First-principles data

crystal, system, theory, remark, result
monoclinic (P21/c) ZrO2 with Te on 3.12% of the cation sites, "stress-free, one quasi-random Zr31TeO64 cell", HSE06 on r2SCAN+rVV10 geometries, not checked against measurements, calculated bandgap (counting any defect levels) 4.27 eV
polar orthorhombic (Pca21) Hf0.5Zr0.5O2 with Mg on 3.12% of the cation sites and compensating vacancies on 1.56% of the O sites, "(001) film at 0% biaxial strain, one quasi-random Zr16Hf15MgO63 cell", r2SCAN+rVV10, not checked against measurements, calculated bandgap (counting any defect levels) 4.10 eV
perovskite-phase KNbO3, Cm-symmetry film with -1% equibiaxial strain in the (001) plane, HSE06 on r2SCAN+rVV10 geometries, not checked against measurements; functionals give different space groups, calculated bandgap 3.19 eV
"lutetium-doped GaN, rocksalt phase, doping level 8.33% of cation sites", "0 GPa, Ga44Lu4N48 quasirandom supercell, single configuration", HSE06 on r2SCAN+rVV10 geometries, this method missed its lab check, calculated bandgap (counting any defect levels) 1.86 eV
polar o-ZrO2 with 3.12% of the cations replaced by Sr and 1.56% of the O sites left vacant as compensation, "0 GPa, Zr31SrO63 quasirandom supercell, single configuration", DFT-HSE06, not checked against measurements, calculated bandgap (counting any defect levels) 5.12 eV
monoclinic (P21/c) ZrO2 with Nd on 6.25% of the cation sites and compensating vacancies on 1.56% of the O sites, "stress-free, one quasi-random Zr30Nd2O63 cell", r2SCAN+rVV10, not checked against measurements; 4f levels left out, calculated bandgap (counting any defect levels) 3.90 eV
tetragonal P42/nmc Hf0.5Zr0.5O2, "-3% biaxial strain relative to the polar phase's (001) plane, lowest-energy orientation for this phase, one Hf16Zr16O64 SQS cell", DFT-r2SCAN, not checked against measurements, calculated bandgap 4.80 eV
wurtzite ZnO co-doped with Na (25% of cation sites) and Ga (25% of cation sites), "0 GPa, Zn24Na12Ga12O48 quasirandom supercell, single configuration", HSE06 on r2SCAN+rVV10 geometries, this method missed its lab check, calculated bandgap (counting any defect levels) 1.59 eV